DFT results

DFT-r2SCAN run on diamond cubic Si (Fd-3m), C on Si's site next to Zn on Si's site, charge 0, C3v symmetry (remark: another spin is lower in r2SCAN) finished: average distance between the defect C and its 3 neighbouring Si atoms in a supercell of 64 lattice sites sampled at a single k-point = 1.953 Å, total magnetic moment (spin contribution) = 2 μ_B